Compound  Symmetry  System  Method  Formation energy [eV]
TiSn2PtSe8  P2/m  neutral Pt-on-Se antisite (next to 2 Sn and 1 Ti), 24-atom cell, from the pure elements  r2SCAN+rVV10  1.1
Ta2NbSb  P42/mmc  neutral Ta-on-Nb antisite, 32-atom cell, from the pure elements  PET-MAD-S 1.6 (machine-learned potential)  0.2